At the r²SCAN level, hexagonal Au4K3Te4 [P63/mmc] shows a K0 of 29 GPa. At the r²SCAN+rVV10 level, rhombohedral Ba2Cs2Te3 [R-3m] shows a K0 of 20 GPa. At the r²SCAN level, monoclinic Al2BeGa2O7 [P21] shows a K0 of 222 GPa. According to r²SCAN+rVV10, orthorhombic cesium lead bromide has a K0 of 19 GPa. Experiment gives it a bulk modulus of 15.5 GPa. At the r²SCAN level, triclinic N4O4Ti6Tl [P-1] shows a K0 of 120 GPa. At the r²SCAN level, triclinic Ga4Li2NaSbTe6 [P1] shows a K0 of 33 GPa. At the r²SCAN+rVV10 level, trigonal Al2OTe2 [P-3m1] shows a K0 of 26 GPa. At the r²SCAN level, tetragonal CaPt2Y [P4/mmm] shows a K0 of 88 GPa. At the r²SCAN level, Cu2GeO3 [P63/m] shows a K0 of 57 GPa. At the r²SCAN+rVV10 level, K4YSb3Te8 [R-3m] shows a K0 of 33 GPa. At the r²SCAN+rVV10 level, Ag4PbMg13In2Te20 [I-4] shows a K0 of 40 GPa. According to r²SCAN, orthorhombic AsIn2O8V [Pmc21] has a K0 of 77 GPa. At the r²SCAN level, hexagonal N4Ta2Zr3 [P63/mmc] shows a K0 of 272 GPa. At the r²SCAN level, monoclinic As3InO9 [Cc] shows a K0 of 42 GPa. According to r²SCAN, orthorhombic GeMo2O6 [Pbcn] has a K0 of 251 GPa. According to r²SCAN, orthorhombic Co2NiSi6 [Immm] has a K0 of 193 GPa. According to r²SCAN+rVV10, monoclinic Ag2Cl8MgSn2 [C2] has a K0 of 29 GPa. According to r²SCAN, Mg3Ta4O12F2 [P3] has a K0 of 141 GPa. According to r²SCAN, pyrochlore yttrium hafnate has a K0 of 182 GPa. According to r²SCAN, tetragonal ordered Sr0.5Ca0.5O [P4/mmm] has a K0 of 103 GPa. According to LDA, tetragonal Cu2ScSi2 [I4/mmm] has a K0 of 144 GPa. According to r²SCAN+rVV10, NaMg2GaTe4 [I-42m] has a K0 of 33 GPa. At the r²SCAN level, cubic N3OTi3 [I-43m] shows a K0 of 175 GPa. According to r²SCAN+rVV10, monoclinic CuMgN5Si3 [Cc] has a K0 of 197 GPa. According to r²SCAN, monoclinic C3Hf4K2O6Zr2 [C2/m] has a K0 of 116 GPa. According to r²SCAN, hexagonal C3Nb2Y [P63/mmc] has a K0 of 232 GPa. According to r²SCAN+D4, monoclinic C6LaSi [P2/m] has a K0 of 132 GPa. At the r²SCAN level, monoclinic B2LaO10ScSi2 [Pc] shows a K0 of 144 GPa. According to r²SCAN+rVV10, tetragonal Ba4CaOSiTe2 [I4/mcm] has a K0 of 33 GPa. According to r²SCAN+rVV10, trigonal CuIn3Ni [P3m1] has a K0 of 101 GPa. At the r²SCAN level, Ta5Ga2Sn [Fmmm] shows a K0 of 190 GPa. According to r²SCAN, monoclinic Al6Os4SiZn [C2] has a K0 of 210 GPa.